According to rev-vdW-DF2, the reaction Cu(hfac)(vtms)* → Cu(vtms)* + hfac* on Al-terminated θ-CuAl2(001) precovered with 5.5 C2H5 per nm² (1.83 nm² cell, hfac: hexafluoroacetylacetonate, vtms: vinyltrimethylsilane, SiC5H12) (remark: this method missed its lab check on clean surfaces' barriers; the surface itself rearranges; it may split as it lands; the layer rearranges into a higher form than its reference, and a lower one may exist; no saddle was found on the path) has a ΔE_max of the proposed path vs. adsorbed reactant of 1.17 eV. At the rev-vdW-DF2 level, the reaction Ru(C6H6)(chd)* → Ru(C6H6)* + chd* on Al-terminated RuAl(100) precovered with 22.3 Ru per nm² (1.61 nm² cell, chd: 1,3-cyclohexadiene) (remark: this method missed its lab check on clean surfaces' barriers; the surface itself rearranges; an adsorbate's ring lies on the surface, and has nearly left its metal; it may split as it lands; the search may have missed a lower arrangement of the layer; no saddle, and the path may rise further) shows a ΔE_max of the proposed path vs. adsorbed reactant of 1.68 eV. According to r²SCAN+rVV10//rev-vdW-DF2, the reaction Al(CH3)2Cl* → Al(CH3)2* + Cl* on Al/Ni-terminated NiAl(110) precovered with 7.5 Cl per nm² (0.94 nm² cell) (remark: the same calculation in rev-vdW-DF2 missed its lab check on clean surfaces' barriers; the layer rearranges into a higher form than its reference, and a lower one may exist; an adsorbed state may be short-lived; no saddle was found on the path) has a ΔE_max of the proposed path vs. adsorbed reactant of 0.91 eV. According to rev-vdW-DF2, the surface dissociation step CH2CH* + * → C2H2* + H* on Si/Ti-terminated Ti5Si3(0001) (remark: this method missed its lab check; the program warned about an electronic state; no saddle, as the path falls straight to the products; the top lies below the separated reactants or products) has a ΔE_max of the proposed path vs. adsorbed reactant of -0.01 eV. At the r²SCAN+rVV10//rev-vdW-DF2 level, the reaction AlH(CH3)2* → AlH(CH3)* + CH3* on Al/Sc-terminated Al3Sc(111) precovered with 8.6 Br per nm² (1.16 nm² cell) (remark: the same calculation in rev-vdW-DF2 missed its lab check on clean surfaces' barriers; no saddle, and the path may rise further) shows a ΔE_max of the proposed path vs. adsorbed reactant of 1.60 eV and a maximum energy along the proposed reaction path, relative to the gas-phase reactant of 0.66 eV. According to optB88-vdW//rev-vdW-DF2, the step SiH(CH3)3* → Si(CH3)3* + H* on hfac-precovered Ru(0001) (1.3 hfac/nm²) (1.59 nm² cell, hfac: hexafluoroacetylacetonate) (remark: the same calculation in rev-vdW-DF2 missed its lab check on clean surfaces' barriers; an adsorbed state may be short-lived; it may split as it lands; no saddle was found on the path) has a ΔE_max of the proposed path vs. adsorbed reactant of 0.00 eV. At the rev-vdW-DF2 level, the reaction AlH(CH3)2* → AlH(CH3)* + CH3* on Al-terminated γ-TiAl(110) precovered with 7.3 I per nm² (1.37 nm² cell) (remark: this method missed its lab check on clean surfaces' barriers; the surface itself rearranges; the layer rearranges into a lower form than its reference; an adsorbed state may be short-lived; the layer has a lower arrangement that the search missed; the barrier may be too high, as the path starts above the reactants' lowest state; counts from the reactant's rearranged layer; the top may be too high, as its layer is in a higher form than the reactant's; the search may have missed a lower arrangement of the layer; may include a further rebuilding of the surface; no saddle was found on the path) shows a ΔE_max of the proposed path vs. adsorbed reactant of 1.25 eV. According to rev-vdW-DF2, Mo(C6H6)2(NH3)_ads → Mo(C6H6)2_ads + NH3_ads on Mo2N(001) (β phase, Mo/N surface termination) (remark: this method missed its lab check; an adsorbate's ring lies on the surface, and has nearly left its metal; no saddle, as the path falls straight to the products; the top lies below the separated reactants or products) has a ΔE_max of the proposed path vs. adsorbed reactant of 0.76 eV.